Calculated properties

Compound	System	Functional	Remark	Result
substrate-free Hf0.5Zr0.5O2 film 8 cation layers thick, cut parallel to the (112) plane of the tetragonal P42/nmc crystal	indexed on a 3.6 × 3.6 × 5.2 Å cell, Hf and Zr in alternate planes, with 1 NH3 taken up on each face per 37 Å² cell	r2SCAN+rVV10	not checked against measurements; it may have no barrier to the lower form; sensitive to the arrangement of H; only metastable	mean cation–anion bond length in cation layer 1 (numbered from the higher-vacuum-level side) 2.096 Å; mean cation–anion bond length in cation layer 2 (numbered from the higher-vacuum-level side) 2.111 Å; mean cation–anion bond length in cation layer 3 (numbered from the higher-vacuum-level side) 2.171 Å; mean cation–anion bond length in cation layer 4 (numbered from the higher-vacuum-level side) 2.127 Å; mean cation–anion bond length in cation layer 5 (numbered from the higher-vacuum-level side) 2.141 Å; mean cation–anion bond length in cation layer 6 (numbered from the higher-vacuum-level side) 2.140 Å
slab model of the orthorhombic Pca21 ZrO2 (101) surface (free-standing, 8 cation layers)	polar axis c, with 3 × (O replaced by NH) on each face per 37 Å² cell	r2SCAN+rVV10	not checked against measurements; it may have no barrier to the lower form; only metastable	mean bond length in cation plane 1 from the P+ surface 2.093 Å; mean bond length in cation plane 2 from the P+ surface 2.139 Å; mean bond length in cation plane 3 from the P+ surface 2.145 Å; mean bond length in cation plane 4 from the P+ surface 2.125 Å; mean bond length in cation plane 5 from the P+ surface 2.118 Å; mean bond length in cation plane 6 from the P+ surface 2.152 Å